Computed values

PBEsol ΔSCF on r²SCAN+rVV10 geometries predicts that a Hf atom (in C6H16HfN2; bonded to 2 N, and to 3 O of the surface) of the adsorbed product of the step O-H* + O-Hf(NEtMe)3* → (O)2Hf(NEtMe)2* + HNEtMe (earlier: Hf(NEtMe)4 binds at O-H and loses NEtMe as HNEtMe) on HfO2(001) (monoclinic, hydroxylated, bridging OH at 7.6 nm⁻²) (coverage 0.95 per nm²) (remark: its lab check passed, but had no case like this; its calibration, in a metal, may not carry over; the product may have lower forms; less sure for a transition metal in a compound) has a Hf 4f7/2 BE (vs. E_vac of the adsorbate-free surface, one-point calibration to experiment) of 20.52 eV.